DFT results

Within r2SCAN+rVV10, the band of the symmetric Si-Cl stretch of Cl bonded to Si (the 2nd highest in wavenumber of 3 such; one mode per cell) at the reacting site before the step O-H* + O-Si(SiCl3)Cl2* → (O)2Si(SiCl3)Cl* + HCl (earlier: Si2Cl6 binds at O-H and loses Cl as HCl; SiCl3 = trichlorosilyl) on amorphous InGaZnO4 with 6.9 OH/nm² (1.2 nm² per periodic cell) (remark: one small patch, and a learned potential made the glass) is found to have an average interatomic distance in the bonds that stretch of 2.056 Å and a bond-projected interatomic force constant in Cartesian coordinates of 13.9 eV/Å². Within HISS + transition-state theory with a kT/h prefactor, a vacant N site close to the coherent, pseudomorphic Al0.5Ga0.5N/GaN(0001) interface (1.0 Å into the Al0.5Ga0.5N from interface 1, the Ga face, (0001), of GaN against Al0.5Ga0.5N, total charge +2, reaction: H in the N vacancy → the vacancy + H on a nearby anion) (remark: one path at one site in one model; not checked against measurements) is found to have a decadic logarithm of the forward rate constant in 1/s, corrected for zero-point energy, at 125 °C of -20.5 and a decadic logarithm of the forward rate constant in 1/s, corrected for zero-point energy, at 400 °C of -6.6. the reaction Al(N(CH3)2)(Me-amd)* → Al(Me-amd)* + N(CH3)2* on Al/Cu-terminated η2-CuAl(001) (axes b < c < a) (Me-amd: N,N'-dimethylacetamidinate) was studied in RPBE//rev-vdW-DF2 (remark: this method puts whole depositions too far uphill), where its reaction energy for separately adsorbed reactants and products equals 0.68 eV. A Ga atom (bonded to 4 O; to 5 O without the defect; 3.64 Å from the defect) at interstitial H (charge -1; as H on metal; nearest metals Ga at 1.6 Å, Ga at 2.5 Å, Ga at 3.0 Å, Ga at 3.2 Å and Ga at 3.3 Å) in non-crystalline Ga2O3 was studied in LAK on r2SCAN geometries (remark: such values missed their lab check; a learned potential made the glass; usually not the lowest form at this charge; includes a lasting rearrangement of the glass; the sign means little, as η is near 1), where its C_Q(⁷¹Ga) equals 8.9 MHz. Within PBEsol (partly with r2SCAN force constants) + T-matrix, Ag on Ga's site in wurtzite GaN [P63mc] (charge -2) (remark: not checked against measurements; the defect's scattering is probably a little low; a charged defect's resonance can depend on the cell's size) is found to have a frequency of the lowest phonon-scattering resonance, sharp or broad, determined from scattering phase shifts of 2.0 THz. Within r2SCAN ΔSCF on r2SCAN+rVV10 geometries, an N atom (in C8H19HfN2; bonded to 2 C and Hf) of the adsorbed product of the step O-Hf(NEt2)3* → O-Hf(NEt2)(NEtCHMe)* + HNEt2 (earlier: Hf(NEt2)4 binds at O-H and loses NEt2 as HNEt2) on hydroxylated α-cristobalite SiO2(101) (single silanols, 4.9 OH/nm²) (areal coverage of 0.61 per square nanometer) (remark: not checked against measurements; the product may have lower forms) is found to have a core-level shift of N 1s, referenced to N bonded to 2 C and Hf in isolated gas-phase Hf(NEt2)4 of -0.21 eV and an initial-state part of the N 1s shift (relative to N bonded to 2 C and Hf in gaseous Hf(NEt2)4) of 0.25 eV. Within DFT (r2SCAN), C on O's site next to Y on Hf's site in HfZrO4 [Pc] (polar orthorhombic phase, Hf and Zr in alternate (001) planes, charge +1, on the O site with 2 Zr at 2.04 to 2.16 Å and 1 Hf at 2.13 Å) is found to have a Bader partial charge q on one oxygen atom lying 2.3 Å from the defect center of -1.22 e, a Bader partial charge q on one oxygen atom lying 2.4 Å from the defect center of -1.35 e, a Bader partial charge q on one zirconium atom lying 2.4 Å from the defect center of 2.45 e, a Bader partial charge q on one oxygen atom lying 2.5 Å from the defect center of -1.33 e, a Bader partial charge q on one zirconium atom lying 2.5 Å from the defect center of 2.56 e and a Bader partial charge q on one oxygen atom lying 2.6 Å from the defect center of -1.35 e. An O atom (bonded to 2 In and 1 Zn; 3.57 Å from the defect) at an O vacancy (charge +2; the missing O was bonded to 1 In and 3 Zn; nearest metals Zn at 2.2 Å, In at 2.3 Å, Zn at 2.3 Å, Zn at 2.9 Å and Zn at 3.7 Å) in amorphous InGaZnO_x (In/Ga/Zn molar ratio 5/1/6) was studied in LAK on r2SCAN geometries (remark: such values missed their lab check; a learned potential made the glass; includes a lasting rearrangement of the glass), where its ¹⁷O quadrupolar coupling constant C_Q equals 3.82 MHz. Au solute in Mo3Al intermetallic [Pm-3n, no. 223] (element-rich limits at μi = μi(pure element) or where a vacancy formation energy reaches zero, other compounds neglected) was studied in RPBE on r2SCAN geometries (remark: the same calculation in r2SCAN missed its lab check; this route is in doubt), where its Q (V_Mo mechanism, equilibrium, Mo-rich, from the most stable site) equals 6.15 eV and its equilibrium Ea for Mo-vacancy-assisted diffusion from the ground-state site, Al-rich equals 4.83 eV. the reaction Ru(Me-amd)2(CO)2* → Ru(CH3NC(CH3)NCH2)(Me-amd)(CO)2* + H* on Al-terminated RuAl(100) (Me-amd: N,N'-dimethylacetamidinate) was studied in harmonic transition-state theory on optB88-vdW//rev-vdW-DF2 (remark: the same calculation in rev-vdW-DF2 missed its lab check on barriers), where its log10 γ at 300 °C, γ = reaction probability per gas-surface collision equals -1.6. Within LAK on r2SCAN geometries, a Zn atom (neighbours O at 1.93, 1.95 and 1.98 Å; H at 1.67 Å; nearest metal Zn at 2.55 Å; 1.67 Å from the defect) at an O vacancy holding one H (charge +1; as H on metal; the missing O was bonded to 5 Zn; nearest metals Zn at 2.1 Å, Zn at 2.1 Å, Zn at 2.4 Å, Zn at 2.4 Å and Zn at 2.8 Å) in amorphous gallium-zinc oxide (1:5 Ga:Zn) (remark: such values missed their lab check; a learned potential made the glass) is found to have a nuclear quadrupole coupling constant C_Q of ⁶⁷Zn of 20.6 MHz and an electric field gradient asymmetry parameter of 0.50. Within rev-vdW-DF2//r2SCAN+rVV10, the reaction Ga* + F* + Zn(C2H5)2(g) → Ga(C2H5)* + ZnF(C2H5)(g) at a top Ga atom (originally bonded to 6 F) on sixfold-coordinated site on GaF3(01-12) (2.01 nm² slab cell) (remark: not checked against measurements; a state may be metastable) is found to have a reaction energy for uptake of the ligand of -0.67 eV. Within PBE0-D3(BJ)/SMD//B3LYP-D4 with no outer waters, the aqueous conversion of [WO(C6H6O7)(OH)(H2O)] (distorted octahedral, doublet, ligand bound by 1 alcohol OH and 2 carboxyl O, protonated at carboxyl O and coordinated alcohol O) to [W(C6H6O7)(OH)3(H2O)] (octahedral, doublet, ligand bound by 1 alcohol O and 1 carboxyl O, protonated at carboxyl O ×2) (balanced by liquid water; ligand, in any protonation state: citrate) (remark: not checked against measurements) is found to have a ΔG° at 25 °C of 8.9 kJ/mol. The band of the skeletal bend at CH bonded to two C and Ru (mixed with the antisymmetric Ru-C stretch of CH bonded to two C and Ru; 2 modes per cell) at the reacting site after the step O-H* + RuCp2 → O-Ru(C5H5)* + CpH on (0001)-oriented α-Al2O3 with a hydroxylated surface (15.3 bridging OH sites/nm²) (1.4 nm² per periodic cell) was studied in DFT (PBEsol) (remark: such values missed their lab check in r2SCAN+rVV10; the product may have lower forms), where its intensity-weighted ⟨ν̃_harm⟩ equals 563 cm⁻¹. Within r2SCAN on HSE06 geometries, a pair made of Ta incorporated on the Hf sublattice and a N interstitial defect in monoclinic hafnium oxide (charge -3, spin 1/2, about C1 symmetry, nucleus: N with 1 Ta at 2.10 Å, 3 Hf at 2.12 to 2.23 Å and 1 O at 2.38 Å, part of the defect, 2.1 Å from the atom with the most spin) (remark: in a test radical the isotropic part was over 25% off the all-electron value) is found to have an isotropic ¹⁴N hfcc of -0.91 MHz and a ¹⁴N anisotropic hyperfine constant b (A∥ = a + 2b) of 1.45 MHz. Mg on C's site in 3C-SiC [F-43m] (charge +1, 1 unpaired electron, Mg relaxed off the site, like an interstitial beside a vacancy) was studied in hybrid DFT (HSE06) (remark: rough, as its electronic state depends on the k-points), where its Mg–Si distance (4th nearest Si among the neighbors of Mg and of its original site) equals 2.98 Å and its radial force constant for the 4th shortest Mg–Si contact (counting Si atoms neighbouring Mg or its unrelaxed site) equals 0.7 eV/Å². Within PBEsol ΔSCF on r2SCAN+rVV10 geometries, an N atom (in C8H20N2Si; bonded to 2 C and Si) of reacted SiH2(NEt2)2 (split into C8H20N2Si (on O and Ru) and 2 × H (on Ru)) on O(2×2)/Ru(0001) surface with hcp-site O at 1/4 ML coverage (areal coverage of 0.57 per square nanometer) (remark: not checked against measurements; other products may be lower) is found to have a core-level N 1s binding-energy shift (relative to N bonded to 2 C and Si in gaseous SiH2(NEt2)2, after adding the adsorbate-free surface's work function) of -0.43 eV. Within optB88-vdW//rev-vdW-DF2, the splitting of surface-bound SiH4 into adsorbed SiH3 and one hydrogen adatom on the silicon-terminated (10-12) face of NbSi2 precovered with 16.9 niobium atoms per square nanometer (slab cell with a surface area of 1.53 nm²) (remark: the same calculation in rev-vdW-DF2 missed its lab check on clean surfaces' barriers; the surface itself rearranges; the layer rearranges into a lower form than its reference; an adsorbed state may be short-lived; counts from the reactant's rearranged layer; the layer is metastable) is found to have an activation barrier for the back reaction starting from separately adsorbed products of 0.72 eV. an individual Au atom on the (0001) surface of Zn was studied in r2SCAN+rVV10, where its shortest interatomic distance to Zn at the equilibrium adsorption site (lowest in energy) equals 2.56 Å, its adsorption height at the most stable site, measured from the clean surface's topmost atom equals 2.33 Å, its net Bader charge at the lowest-energy adsorption site equals -0.52 e, its adatom local spin magnetic moment, magnitude, by Hirshfeld analysis at the energetically most favourable site equals 0.00 μB and its hcp−fcc hollow-site energy difference equals -0.033 eV. the reaction RhCl(PF3)2* + Zn* → Rh(PF3)2* + ZnCl* on Rh(111) precovered with 15.9 Zn per nm² (1.57 nm² cell) was studied in r2SCAN+rVV10//rev-vdW-DF2 (remark: the same calculation in rev-vdW-DF2 missed its lab check on clean surfaces' barriers; it may split as it lands; the barrier may be too low, as DFT didn't follow the whole path; no saddle, as the path falls straight to the products; the slab's lower magnetic state isn't used; the top lies below the separated reactants or products), where its Ea along the proposed path (from separately adsorbed reactants) equals -0.16 eV. Within rev-vdW-DF2//r2SCAN+rVV10, TDMAH/InAs(110) (clean surface) (adsorbed without dissociation, 0.64/nm²) (remark: the same calculation in r2SCAN+rVV10 missed its lab check) is found to have an E_slab+ads − E_slab − E_ads,free of -1.38 eV. Within r2SCAN+rVV10//rev-vdW-DF2, the reaction of adsorbed N,N'-dimethylacetamidinate with adsorbed CH3CH2OH to give adsorbed N,N'-dimethylacetamidine and adsorbed CH3CH2O on Co(0001) (HMe-amd: N,N'-dimethylacetamidine, Me-amd: N,N'-dimethylacetamidinate) (remark: not checked against measurements) is found to have a reaction energy for separately adsorbed reactants and products of -0.59 eV. an adlayer of atomic O on Al/Cu-terminated θ-CuAl2(101) (1.41 nm² cell) was studied in r2SCAN+rVV10//rev-vdW-DF2 (remark: not checked against measurements; lies above a mixture of thinner and denser layers in rev-vdW-DF2), where its E_form per adsorbate (mean, 2.1 nm⁻², O2(g) reference) equals -4.29 eV and its E_form per adsorbate (mean, 4.3 nm⁻², O2(g) reference) equals -4.23 eV. the gas-phase abstraction Cu(P(CH3)3)(acac) + H → Cu(CH3C(O)CHC(CH2)O)(P(CH3)3) + H2 (acac: acetylacetonate) was studied in ωB97X-D3(BJ), where its C–H bond distance (reacting bond, first reactant) equals 1.10 Å, its MBO of the reacting C–H bond in reactant 1 equals 0.96, its Cu partial charge in the first reactant (Hirshfeld scheme) equals 0.29 e and its q_Hirshfeld(C) at the reaction site in the first reactant equals -0.12 e.